Calculated properties

| compound | space group | method | result |
|---|---|---|---|
| Rh2KAsTe | P4/nmm, #129 | DFT (r2SCAN) | theoretical band gap Eg 0.0 eV |
| Li2ZnSiO4 | I-4 | DD-r²SCANH with spin-orbit coupling | DD-r2SCANH minimum direct gap minus fundamental gap 0.33 eV |
| Cu2Ac2O5 | Pbam, #55 | DFT (r2SCAN) | enthalpy of formation -2.4 eV/atom |
| Li3CuS2 | Ibam | hybrid DFT (HSE06) | theoretical smallest direct gap 3.39 eV |
| Cu5Ca | P6/mmm, #191 | DFT (r2SCAN) | bulk modulus 104 GPa |
| CuLaSe2 | P21/c, #14 | hybrid DFT (HSE06) | theoretical smallest direct gap 1.71 eV |
| calcite-type FeBO3 | R-3c | PBE+U | theoretical band gap Eg 2.0 eV |
| Be3H4Cl2 | C2 | hybrid DFT (HSE06) | average volume per atom 13 Å^3/atom |
| Cu3GdS3 | R-3, #148 | DFT (r2SCAN) | enthalpy of formation -1.0 eV/atom |
| Bi2Pb5O8 | P4mm, #99 | hybrid DFT (HSE06) | theoretical smallest direct gap 2.02 eV |
| PtPd3Co4 | R-3m, #166 | DFT (r2SCAN) | magnetization M 1.1 μ_B/atom |
| V2RbHSe2 | P4/mmm, #123 | DFT (r2SCAN) | magnetization M 0.0 μ_B/atom |